DFT results

## Hf₅Te₄ (I4/m, no. 87), In at the Hf position (In_Hf) (13-fold site), sublattice concentration 1/15
HSE06 hybrid DFT results
electronic density of states near the Fermi level (within about 0.4 eV): 0.434 states/eV per atom